MoTiN in I-4m2, tetragonal
functional: GGA-PBE
ΔEf: -0.8 eV per atom